Calculated properties

Ge dangling bond (backed by three Ge) with added F near the nitrided GeO2/Ge(001) interface, z = 0.9 Å into Ge, with z = 0 at interface 2; HSE06 hybrid DFT (remark: one site in one model; the defect moves or rebonds away from this site; this method missed its lab check); isotropic Ge-73 hyperfine coupling of the atom with the most spin (charge state -1) -128.8 MHz
amorphous Ga-Zn oxide (Ga:Zn = 1:2), O atom (neighbours Zn at 1.90 Å (which has 4 O), Zn at 1.96 Å (4 O), Zn at 2.03 Å (3 O), Zn at 2.20 Å (4 O); 2.67 Å from the defect) at an O vacancy with one H 2.8 Å away (charge -1; as H on metal; the missing O was bonded to 3 Ga; the metals nearest to the vacant site are Ga at 1.5 Å, Ga at 1.6 Å, Ga at 2.5 Å, Zn at 3.3 Å and Zn at 3.7 Å); LAK ΔSCF on r²SCAN geometries (remark: not checked against measurements; a learned potential made the glass; metals trap two of the electrons, and in HSE06 such forms are almost never as stable as charge +1; without the cell's charged background, about 0.2 eV higher per unit of positive charge); core-level O 1s binding-energy shift (relative to its element's mean in the defect-free film) -0.49 eV
Fe ad-cluster of 5 atoms on Ti(0001), unreacted with the surface; RPBE (remark: the same calculation in r2SCAN+rVV10 missed its lab check; a larger cell may hold a lower, longer shape; the slab's magnetism may be an artefact; its magnetic state differs between methods); energy of the heaped or upright form less the flat-lying form 1.63 eV
gaseous phosphoryl chloride (POCl3), P atom (bonded to O and 3 Cl), free molecule; all-electron r²SCAN ΔSCF on r²SCAN+rVV10 geometries; core-level P 2p3/2 binding-energy shift (relative to P bonded to 3 H in gaseous PH3) 3.74 eV
the gas-phase ligand exchange NbI5 + Al(C2H5)3 → Nb(C2H5)I4 + Al(C2H5)2I; transition-state theory with Eckart tunneling on PBE0-D3(BJ)//ωB97X-D3(BJ) (remark: not checked against measurements; one step's saddle wasn't found in DFT; overstated, as the saddle lies below the reactants); log10 of the rate constant in cm³ molecule⁻¹ s⁻¹ (100 °C, high-pressure limit) -13.0; log10 of the rate constant in cm³ molecule⁻¹ s⁻¹ (200 °C, high-pressure limit) -13.7; log10 of the rate constant in cm³ molecule⁻¹ s⁻¹ (300 °C, high-pressure limit) -14.2; log10 of the rate constant in cm³ molecule⁻¹ s⁻¹ (400 °C, high-pressure limit) -14.5
fluorine-passivated wurtzite ZnO(10-10) with 11.9 fluorine atoms per nm², ligand transfer F* + SiFCl3 → Cl* + SiF2Cl2, which hands Cl to a top Zn atom (originally bonded to 4 F and 1 O), lateral cell area of 1.34 nm²; r²SCAN+rVV10 (remark: not checked against measurements; the surface is metastable, as it has a lower form); adsorption energy before reaction (negative if bound) -0.55 eV; reaction energy (from the separated reactants to the separated products) -1.09 eV; reaction energy (from the separated reactants to the adsorbed products, before desorption) -1.62 eV; desorption energy of the gaseous product 0.53 eV
Cl_O in amorphous Ga-Zn oxide (Ga:Zn = 5:1), on a host O site, original nearest neighbours Ga (1.81 Å), Ga (1.92 Å) and Zn (2.02 Å); HISS (remark: a learned potential made the glass; not checked against measurements; one site in one model; the ion has left its site, so it's more like an interstitial near a neutral vacancy; includes a lasting rearrangement of the glass); transition level below conduction band (+1/-1) 0.00 eV
F-modified GaN(0001) surface (3 F per 4 top Ga) after exchanging 1.0 N per nm² for 3 F each, removal of one surface atom as GaF3(g), lateral cell area of 1.05 nm²; RPBE//r²SCAN+rVV10 (remark: not checked against measurements; a rebuilt layer, which a real surface needn't reach; an upper bound; the polar slab has an unscreened field); removal energy (at the easiest site found, with any ligands taken from the surface) 3.01 eV
Al2SiO5 film on the GaN(0001) substrate, N atom (bonded to 1 Si at 1.78 Å and 3 Ga at 2.00 to 2.01 Å; bonded to the added Si; 1.5 Å into the GaN from the interface at the Ga face (0001) of GaN) at a Ga dangling bond (backed by three N) with Si in place of the Ga (charge +1; spin moment 1 μB; 1.0 Å into the GaN from the interface at the Ga face (0001) of GaN) in a stack; HSE06 ΔSCF (remark: atoms' shifts narrowly missed their lab check; one small model of the interface; the mean of any spin-split line); core-level N 1s binding-energy shift (relative to the same atom without the defect) 1.03 eV
thermal ALD of Al3Sc on Al/Sc-terminated Al3Sc(111) from Sc(MeCp)3, then AlH3(N(CH3)3), doses: 10 Pa for 2 s then 100 Pa for 10 s, with 5 s purges; a mean-field microkinetic model on optB88-vdW//rev-vdW-DF2 (worse than guessing on published processes) (remark: this model missed its lab check; growth from the precursor alone may be false; the precursor already loosens a ligand as it lands; the model has no sink for the precursor's carbon, so any that stays limits growth; saturation is unsure, as dense layers rebuild the surface; the cycles deposit an excess of the co-reactant's metal, with solid AlN favoured; the co-reactant alone keeps depositing its own metal); net Al growth per cycle (400 °C) 8000 atoms/nm²; net Sc growth per cycle (400 °C) 0.037 atoms/nm²
amorphous phase of In-Ga-Zn-O with 3:1:2 cation stoichiometry, O atom (neighbours Ga at 1.83 Å (which has 4 O), In at 2.11 Å (5 O), Zn at 2.18 Å (4 O), In at 2.33 Å (6 O); 1.65 Å from the defect) at an O vacancy (charge +2; the missing O was bonded to 1 In, 2 Ga and 1 Zn; nearest metals Zn at 2.2 Å, Ga at 2.3 Å, Ga at 2.4 Å, In at 2.5 Å and Zn at 3.4 Å), smeared by 1 eV, energy axis anchored to the peak position measured for ZnO; r²SCAN with half a core hole (remark: such values missed their lab check; a learned potential made the glass); onset of the O K-edge absorption (where the cross-section reaches 0.25 Mb) 532.11 eV; centroid of the O K-edge absorption (over 528 to 548 eV) 538.64 eV; peak energy of the O K-edge absorption (1st of 3 peaks) 534.8 eV; peak energy of the O K-edge absorption (2nd of 3 peaks) 537.0 eV; peak energy of the O K-edge absorption (3rd of 3 peaks) 543.4 eV
(La, Na) co-doped Ruddlesden-Popper Sr4Ti3O10 (2 La and 2 Na on Sr sites per 2 formula units), lowest arrangement found, stress-free, space group Pc, the ideal Ruddlesden-Popper cell's axes a ≤ b; PBEsol on r²SCAN+rVV10 geometries (remark: not checked against measurements; the Ruddlesden-Popper cell can't hold tilts that may lower it; its symmetry isn't settled); mean Born effective charge of La along a 4.28 e; mean Born effective charge of La along b 4.28 e; mean Born effective charge of La along c 3.40 e; mean Born effective charge of Ti along a 6.55 e; mean Born effective charge of Ti along b 6.55 e; mean Born effective charge of Ti along c 5.22 e